Simulation summary

At the ωB97X-D3(BJ) level, gaseous TiCl3(OtBu)⁺ (doublet, cation of: (tert-butoxo)trichlorotitanium) (remark: the ion is at best metastable) shows a highest Hirshfeld atomic spin density on any Cl atom of 0.02 and a Hirshfeld ρ_spin(OtBu) of 0.95.
At the ωB97X-D3(BJ) level, gaseous AsCl2(SH)⁺ (doublet, cation of: dichloro(sulfanyl)arsine) shows a highest Hirshfeld atomic spin density on any Cl atom of 0.15 and a Hirshfeld spin population on the sulfanyl ligand of 0.30.
According to ωB97X-D3(BJ), gaseous TaCl4(dmae)⁺ (doublet, cation of: tetrachloro(2-dimethylaminoethoxo)tantalum) has a highest Hirshfeld atomic spin density on any Cl atom of 0.49 and a Hirshfeld spin population on the 2-dimethylaminoethoxo ligand of 0.00.
At the ωB97X-D3(BJ) level, gaseous AsCl2Br⁻ (doublet, anion of: bromodichloroarsine) shows a highest Hirshfeld atomic spin density on any Cl atom of 0.09 and a net Hirshfeld spin population at the Br site of 0.05.
According to ωB97X-D3(BJ), gaseous ZrCl4(NMe3)⁻ (doublet, anion of: tetrachloro(trimethylamine)zirconium) has a highest Hirshfeld atomic spin density on any Cl atom of 0.06 and a Hirshfeld spin population on the trimethylamine ligand of 0.04.
According to ωB97X-D3(BJ), gaseous ZrCl4(CO)⁺ (doublet, cation of: carbonyltetrachlorozirconium) has a highest Hirshfeld atomic spin density on any Cl atom of 0.50 and a Hirshfeld spin population on the carbonyl ligand of 0.00.
At the ωB97X-D3(BJ) level, gaseous BCl3(NCMe)⁺ (doublet, cation of: (acetonitrile)trichloroboron) shows a highest Hirshfeld atomic spin density on any Cl atom of 0.49 and a Hirshfeld spin population on the acetonitrile ligand of 0.00.
According to ωB97X-D3(BJ), gaseous LaCl2(NCO)⁺ (doublet, cation of: dichloro(isocyanato)lanthanum) has a highest Hirshfeld atomic spin density on any Cl atom of 0.32 and a Hirshfeld spin population on the isocyanato ligand of 0.68.
At the ωB97X-D3(BJ) level, gaseous TaCl4(NSi2H6)⁻ (doublet, anion of: tetrachloro(disilylamido)tantalum) shows a highest Hirshfeld atomic spin density on any Cl atom of 0.06 and a Hirshfeld spin population on the disilylamido ligand of 0.01.
According to ωB97X-D3(BJ), gaseous NbCl5(OH2)⁻ (doublet, anion of: aquapentachloroniobium) has a highest Hirshfeld atomic spin density on any Cl atom of 0.06 and a Hirshfeld spin population on the aqua ligand of 0.01.
According to ωB97X-D3(BJ), gaseous SiCl3(SH)⁻ (doublet, anion of: trichloro(sulfanyl)silane) has a highest Hirshfeld atomic spin density on any Cl atom of 0.18 and a Hirshfeld spin population on the sulfanyl ligand of 0.05.
According to ωB97X-D3(BJ), gaseous TaCl5(py)⁻ (doublet, anion of: pentachloro(pyridine)tantalum) has a highest Hirshfeld atomic spin density on any Cl atom of 0.07 and a Hirshfeld spin population on the pyridine ligand of 0.06.